SrLa2AlO (space group P4/mmm), neutral O vacancy, cell size N_atoms = 30 / r2SCAN meta-GGA / DOS near EF (about ±0.4 eV) 0.588 states/eV per atom
TiMoNi4Si9 (space group Cm) / DFT-LDA / DOS near EF (about ±0.4 eV) 0.427 states/eV per atom